Simulation summary

Q: What does ωB97M-V//ωB97X-D3(BJ) give for the gas-phase dissociative electron attachment e⁻ + Te(SiMe3)2 → Te(SiMe3) + SiMe3⁻ (remark: not checked against measurements)?
A: The 0 K thermochemical threshold energy is 2.06 eV.

Q: What does B2GP-PLYP-D3(BJ)//ωB97X-D3(BJ) give for dissociative electron attachment to gas-phase SiCl₂BrI yielding SiCl₂Br⁻ + I (remark: not checked against measurements)?
A: The 0 K thermochemical threshold energy is 0.11 eV.

Q: What does PBE0-D3(BJ)//ωB97X-D3(BJ) give for the reaction PH₂(OH)(g) + e⁻ → PH₂⁻(g) + OH(g) (remark: not checked against measurements)?
A: The 0 K thermochemical threshold energy is 2.50 eV.

Task: estimate the CCSD(T)//ωB97X-D3(BJ) result for dissociative electron attachment to gas-phase NbOBr₂ yielding NbBr₂⁻ + O (remark: not checked against measurements; a large triples correction; a ground state's spin is unsure).
Answer: 0 K thermochemical threshold energy 5.86 eV

Task: estimate the CCSD(T)//ωB97X-D3(BJ) result for ion-pair production in the gas phase (e + NbO(OH)₂ → NbO(OH)⁺ + OH⁻ + e) (remark: not checked against measurements; some of this molecule's thresholds have a large triples correction).
Answer: 0 K thermochemical threshold energy 10.91 eV

Task: estimate the r2SCAN-D4//ωB97X-D3(BJ) result for the gas-phase DEA channel Sn(SiCl₃)Cl₃ + e⁻ → SnCl₃ + SiCl₃⁻ (remark: not checked against measurements).
Answer: 0 K thermochemical threshold energy -0.35 eV

Task: estimate the CCSD(T)//ωB97X-D3(BJ) result for Cl⁻ production by DEA to gas-phase GaCl(OH₂) with Ga(OH₂) as the neutral fragment (remark: not checked against measurements).
Answer: 0 K thermochemical threshold energy 1.30 eV

Q: What does B2GP-PLYP-D3(BJ)//ωB97X-D3(BJ) give for the gas-phase EI fragmentation pathway AlHFCl + e⁻ → AlHF + Cl⁺ + 2e⁻ (remark: not checked against measurements)?
A: The 0 K thermochemical threshold energy is 17.92 eV.